First-principles data

Hf₂TiRh [No. 123], using the Hf₂MnRh cell parameters | PBEsol (remark: without LO-TO splitting) | highest zone-center phonon 277 cm-1